Simulation summary

Formula & System & Method & Result \\
\hline
Sc2O3 model cluster Sc(OH)2(H2O)-OSc(OH)2(H2O) at the first transition state of its scandium–oxygen bond cleavage by H3PO4 in aqueous medium & 3 further explicit waters, etchant at 1 mol/L, a path on which the metal first binds the new group; at this point: Sc-O forms & ωB97M-V/SMD//B3LYP-D4 & WBI of the forming Sc–O bond 0.10 \\
first transition state in the aqueous cleavage of the Sc-O bond of Sc(OH)2(H2O)-OSi(OH)3 (a cluster model of a silicate of Sc) by H2O2 (keeping its O-O bond) & 3 further explicit waters, etchant at 1 mol/L, a path on which the metal first binds the new group; at this point: Sc-O forms & ωB97M-V/SMD//B3LYP-D4 & Wiberg bond order (WBO) of the scandium–oxygen bond to the leaving group 0.65; IAO partial charge of the central Sc 1.36 e; leaving O atom charge (IAO) -0.99 e; WBI of the forming Sc–O bond 0.06 \\